r2SCAN meta-GGA predicts that NiHf2Si2 (C2/m) has a theoretical density of 10.14 g/cm3, an energy relative to competing phases of -2 meV atom⁻¹, a cohesive energy Ec of 6.24 eV/atom and a DOS at EF of 0.56 per eV per atom.
HSE06 hybrid DFT gives Mg6Se5S (C2/m) a theoretical energy gap of 2.80 eV.
the RPA on the volume (on r²SCAN's orbitals) gives W2TeS3 (P3m1) a V_RPA of 19.50 A^3/atom.
r2SCAN meta-GGA gives NiHoO3 (Pnma) (remark: 4f moments left out) a largest local moment of 0.94 μ_B, a saturation magnetisation μ_0M_s of 0.22 T, a spin polarization ratio at the Fermi energy (absolute value) of 100 % and an energy change from FM to the most stable non-FM ordering of 38 meV per magnetic atom.
diffusion Monte Carlo on cohesion (with LDA's fixed nodes, against r²SCAN) gives Na3Ca4P3O15Te (P63) a diffusion Monte Carlo correction to the cohesive energy of -0.07 eV/atom.
r2SCAN meta-GGA predicts that MoSc2 (P4/nmm) has a mean atomic volume of 21.4 A^3/atom.
r²SCAN+rVV10 predicts that SrLi2Br4 (C2/m) has a K0 of 14 GPa.
r2SCAN meta-GGA gives the (0001) surface of Pt2KS3 (R-3m) a surface energy γ of 0.18 J/m2.